Computed values

Nb2WSe2S4 in Cm
functional: r²SCAN+rVV10
resistivity–mean free path product along the worst axis: 828 ×10⁻¹⁶ Ω m²
degree of spin polarization of the current: -2 %

MgPt4CuGa2 in R-3m
functional: r²SCAN
resistivity–mean free path product along the worst axis: 10.3 ×10⁻¹⁶ Ω m²

Sr3Au8Sn3 in No. 58
functional: r²SCAN
resistivity–mean free path product along the worst axis: 57.5 ×10⁻¹⁶ Ω m²

Y2PtGe6 in No. 38
functional: r²SCAN
resistivity–mean free path product along the worst axis: 55.3 ×10⁻¹⁶ Ω m²

La2Ir4AlSn3 in P-4m2
functional: r²SCAN
resistivity–mean free path product along the worst axis: 25.5 ×10⁻¹⁶ Ω m²

Hf2NbZn6 in No. 191
functional: r²SCAN
resistivity–mean free path product along the worst axis: 19.5 ×10⁻¹⁶ Ω m²

Ti5Sn2Sb in No. 55
functional: r²SCAN
resistivity–mean free path product along the worst axis: 28.6 ×10⁻¹⁶ Ω m²
degree of spin polarization of the current: 21 %

CuNiSe2 in No. 7
functional: r²SCAN
resistivity–mean free path product along the worst axis: 25.2 ×10⁻¹⁶ Ω m²
degree of spin polarization of the current: 42 %

Ti2Pt9Ga in No. 123
functional: r²SCAN
resistivity–mean free path product along the worst axis: 26.4 ×10⁻¹⁶ Ω m²

K3Ag2CdCl9 in No. 164
functional: r²SCAN+rVV10
resistivity–mean free path product along the worst axis: 86.9 ×10⁻¹⁶ Ω m²

LaMg9Pd3 in C2/m
functional: r²SCAN
resistivity–mean free path product along the worst axis: 21.0 ×10⁻¹⁶ Ω m²

W2Mo3Si3 in Ibam
functional: r²SCAN
resistivity–mean free path product along the worst axis: 17.8 ×10⁻¹⁶ Ω m²